Crystal; Method; Remark; Result
the reaction MoCl5* → MoCl4* + Cl* on Mo(321); harmonic transition-state theory on RPBE//rev-vdW-DF2; "the saddle has no imaginary mode on a rigid slab; it probably has a faster way to split; the saddle is mainly another motion than the bond's breaking; further bonds break past the saddle"; "log10 of the forward rate constant in s⁻¹ (200 °C) 12.4; log10 of the forward rate constant in s⁻¹ (300 °C) 12.4; log10 of the forward rate constant in s⁻¹ (400 °C) 12.4; log10 of the backward rate constant in s⁻¹ (300 °C, per site at unit coverages) 0.3; log10 of the reaction probability per collision from the gas (300 °C) 0.0"
elementary step cyclo[CH(O)CHCHCHCH]* → cyclo[CCH(O)CHCHCH]* + H* on the Ru(10-15) surface; harmonic transition-state theory on optB88-vdW//rev-vdW-DF2; the same calculation in rev-vdW-DF2 missed its lab check on barriers; "log10 of the forward rate constant in s⁻¹ (200 °C) 7.3; log10 of the forward rate constant in s⁻¹ (300 °C) 8.3; log10 of the forward rate constant in s⁻¹ (400 °C) 9.0; log10 of the backward rate constant in s⁻¹ (300 °C, per site at unit coverages) 7.1"